Simulation summary

compound; symmetry; case; theory; remark; result
D019 WCo₃; P6₃/mmc; (0001) surface plane; RPBE; -; "adsorption energy of atomic hydrogen at the GGA-RPBE level -0.58 eV; adsorption energy of atomic nitrogen at the GGA-RPBE level -0.69 eV; hydrogen adsorption energy minus nitrogen adsorption energy calculated with the RPBE functional 0.11 eV"
GaVO₂; R-3m; (0001) surface plane; RPBE; relaxed again to a c axis 7% longer than its try's; "adsorption energy of atomic hydrogen at the GGA-RPBE level 0.42 eV; ΔE_ads(OH) at the RPBE level -0.26 eV; RPBE-calculated ΔE_ads(H) − ΔE_ads(OH) 0.69 eV"
Pd₅Be₄P; Cmmm; (010) surface plane; RPBE; -; "adsorption energy of atomic hydrogen at the GGA-RPBE level -0.11 eV; adsorption energy of atomic sulfur at the GGA-RPBE level -0.38 eV; hydrogen adsorption energy minus sulfur adsorption energy calculated with the RPBE functional 0.27 eV"
rutile CrO2; P42/mnm; (110) surface; RPBE; -; adsorption energy of atomic hydrogen at the GGA-RPBE level -1.13 eV
ZrZnGa₂₂As₂₄; Imm2; -; RPBE; -; adsorption energy of atomic hydrogen at the GGA-RPBE level 0.24 eV
TaRu; P2/m; (100) surface plane, slab: large; RPBE; -; adsorption energy of atomic hydrogen at the GGA-RPBE level -0.68 eV
NiAs-type titanium arsenide; -; (10-10) surface plane; RPBE; -; "adsorption energy of atomic hydrogen at the GGA-RPBE level -0.43 eV; ΔE_ads(NH₂) at the RPBE level -1.15 eV; RPBE-calculated ΔE_ads(H) − ΔE_ads(NH₂) 0.72 eV"
MgNi₈Zn₁₁Ge₄; Imm2; -; RPBE; relaxed again to a volume 9% larger than its try's; "adsorption energy of atomic hydrogen at the GGA-RPBE level -0.47 eV; ΔE_ads(OH) at the RPBE level -0.73 eV"
Mg₂Ti₃Pd₁₇Au₆; P-1; (001) surface plane, slab: large; RPBE; -; "adsorption energy of atomic hydrogen at the GGA-RPBE level -0.08 eV; ΔE_ads(OH) at the RPBE level 1.21 eV; RPBE-calculated ΔE_ads(H) − ΔE_ads(OH) -1.29 eV"
orthorhombic TiNiSi; Pnma; (210) surface, slab: large; RPBE; -; adsorption energy of atomic hydrogen at the GGA-RPBE level -0.73 eV
NiIrSn; P6₃/mmc; (11-20) surface plane; RPBE; -; adsorption energy of atomic hydrogen at the GGA-RPBE level -0.54 eV
Li3Rh4AgCd4Sn4; P-43m; (110) surface; RPBE; relaxed again to a volume 9% larger than its try's; adsorption energy of atomic hydrogen at the GGA-RPBE level -0.18 eV
NaRhBi; I4/mmm; (001) surface plane; RPBE; relaxed again to a volume 10% larger than its try's; adsorption energy of atomic hydrogen at the GGA-RPBE level 0.47 eV
RbPt₂Zn₃; Cmcm; (100) surface plane; RPBE; relaxed again to a volume 8% larger than its try's; adsorption energy of atomic hydrogen at the GGA-RPBE level -0.11 eV
Ti₂BN; R-3m; (01-18) surface plane; RPBE; -; adsorption energy of atomic hydrogen at the GGA-RPBE level -1.22 eV
Mn₂TiN₃; I4/mmm; (110) surface plane, slab: large; RPBE; -; adsorption energy of atomic hydrogen at the GGA-RPBE level 0.24 eV